Q: What does GGA-PBEsol give for an isolated Au adatom on V(110)?
A: The d(ad–V), shortest, most stable site is 2.53 Å, the perpendicular height over the clean surface's highest atom, in the most favorable site is 2.00 Å, the Bader charge at the lowest-energy site is -0.69 e and the magnitude of the adatom's Hirshfeld magnetic moment (spin only) at the lowest-energy site is 0.00 μ_B.